Simulation summary

a 2-atom tin cluster adsorbed on θ-TaN(0001) whose next N sites are all filled by NH (lowest-energy 3D or upright configuration) was studied in PBEsol (remark: an idealized termination), where its min. d(Sn–Sn), intracluster equals 2.81 Å, its shortest distance to a surface N atom equals 2.15 Å, its cluster charge by Bader (QTAIM) partitioning equals 0.98 e, its sum of the Hirshfeld spin moments of the cluster atoms equals 1.9 Bohr magnetons and its cluster–substrate binding energy excluding the relaxation of the detached cluster (positive = bound) equals 1.28 eV.
a 6-atom Sn cluster on a single sheet of h-BN (most stable of the structures adsorbed flat) was studied in r2SCAN+rVV10, where its min. d(Sn–Sn), intracluster equals 2.71 Å, its shortest distance to a surface N atom equals 3.48 Å, its cluster charge by Bader (QTAIM) partitioning equals 0.11 e, its sum of the Hirshfeld spin moments of the cluster atoms equals 0.0 Bohr magnetons and its cluster–substrate binding energy excluding the relaxation of the detached cluster (positive = bound) equals 0.90 eV.